First-principles data

| formula | symmetry | system | theory | remark | result |
|---|---|---|---|---|---|
| the reaction (CH3)2NNH2* → N(CH3)2* + NH2* on Rh(111) precovered with 9.9 F per nm² | - | 1.01 nm² cell | optB88-vdW//rev-vdW-DF2 | the same calculation in rev-vdW-DF2 missed its lab check on clean surfaces' barriers; the barrier may be too high, as the path starts above the reactants' lowest state | E$_{TS}$ − E$_{IS}$, with the adsorbed reactant as initial state 1.32 eV; transition-state destabilisation relative to the clean surface, both energies referenced to the gas (positive = less stable) -0.49 eV |
| amorphous gallium-zinc oxide (1:1 Ga:Zn) | - | Zn atom (bonded to 4 O; to 5 O without the defect; 3.02 Å from the defect) at an O vacancy holding one H (charge -1; as H on metal; the missing O was bonded to 2 Ga and 1 Zn; nearest metals Ga at 1.9 Å, Zn at 2.1 Å, Ga at 2.6 Å, Zn at 3.0 Å and Zn at 3.1 Å) | LAK on r²SCAN geometries | such values missed their lab check; a learned potential made the glass; metals trap two of the electrons | QCC C_Q for Zn-67 36.0 MHz |
| amorphous indium-zinc oxide (5:1 In:Zn) | - | O atom (neighbours In at 2.12 Å (which has 5 O), In at 2.23 Å (6 O), In at 2.40 Å (6 O), In at 2.43 Å (6 O); 1.73 Å from the defect) at an O vacancy with one H 4.1 Å away (charge +1; as H on metal; the missing O was bonded to 4 In; the metals nearest to the vacant site are In at 2.2 Å, In at 2.3 Å, In at 2.5 Å, In at 2.7 Å and Zn at 2.9 Å) | HSE06 ΔSCF on r²SCAN geometries | not checked against measurements; a learned potential made the glass; without the cell's charged background, about 0.2 eV higher per unit of positive charge | ΔE$_B$(O 1s) with respect to the pristine-film O average 0.10 eV |
| ZnInGaO$_4$ (indium gallium zinc oxide) | R3m | Ta on the Zn site (Ta$_{\mathrm{Zn}}$), ordered model, q = +3, n$_{def}$ = 1×10²⁰ cm⁻³, without phonon-carrier scattering | HSE06 (partly with r²SCAN force constants) + T-matrix and Boltzmann transport | the same calculation in r2SCAN missed its lab check on dopants that give free carriers; the real, disordered material conducts heat much less well | average phonon-defect scattering rate at 1.5 THz due to the mass difference only 3.0 ns⁻¹ |